Task: estimate the rev-vdW-DF2 result for the reaction Ru(C2H5)Cp(CO)2* → Ru(cyclo[CCHCHCHCH])(C2H5)(CO)2* + H* on Ru(0001) (remark: this method missed its lab check).
Answer: activation barrier from the adsorbed reactant 0.19 eV and energy of the transition state relative to the gas-phase reactant -2.62 eV